r²SCAN gives a (11-20)-oriented surface of AgAl2Co (P-3m1, No. 164) (8.5 Å slab) an E_surf of 1.46 J/m2.